| crystal | case | functional | remark | elastic constant C$_{44}$ [GPa] | elastic constant C$_{55}$ [GPa] | elastic constant C$_{66}$ [GPa] |
|---|---|---|---|---|---|---|
| polar orthorhombic (Pca21) HfO$_{2}$ with Ho on 18.8% of the cation sites and compensating vacancies on 4.69% of the O sites | stress-free, one quasi-random Hf26Ho6O61 cell, single domain, axis 1 the long one and 3 along the polarization as counted from fluorite | PBEsol | not checked against measurements; the polar phase is strongly distorted | 70 | 56 | 79 |
| HfO$_{2}$ (polar orthorhombic, No. 29) doped with La and W on 6.25% and 3.12% of the cation sites respectively | stress-free, one quasi-random Hf29La2WO64 cell, single domain, axis 1 the long one and 3 along the polarization as counted from fluorite | r2SCAN | not checked against measurements | 90 | 78 | 118 |
| polar orthorhombic (Pca21) HfO$_{2}$ with Tm on 6.25% of the cation sites and compensating vacancies on 1.56% of the O sites | stress-free, one quasi-random Hf30Tm2O63 cell, single domain, axis 1 the long one and 3 along the polarization as counted from fluorite | HSE06 | not checked against measurements | 92 | 80 | 121 |
| polar orthorhombic (Pca21) Hf$_{0.5}$Zr$_{0.5}$O$_{2}$ with Tm on 6.25% of the cation sites and compensating vacancies on 1.56% of the O sites | stress-free, one quasi-random Hf15Zr15Tm2O63 cell, single domain, axis 1 the long one and 3 along the polarization as counted from fluorite | HSE06 | not checked against measurements | 88 | 76 | 114 |
| polar orthorhombic HfO$_{2}$ (No. 29) with Y on 12.5% of cation sites, filling adjacent cation planes perpendicular to the b axis one after another, and compensating vacancies on 3.12% of O sites | stress-free, Hf28Y4O62 cell, single domain, axis 1 the long one and 3 along the polarization as counted from fluorite | r2SCAN | not checked against measurements | 80 | 66 | 103 |
| polar orthorhombic (Pca21) Hf$_{0.5}$Zr$_{0.5}$O$_{2}$ with Al on 6.25% of the cation sites and F on 3.12% of the anion sites | stress-free, one quasi-random Hf15Zr15Al2O62F2 cell, single domain, axis 1 the long one and 3 along the polarization as counted from fluorite | r2SCAN+rVV10 | not checked against measurements | 86 | 80 | 116 |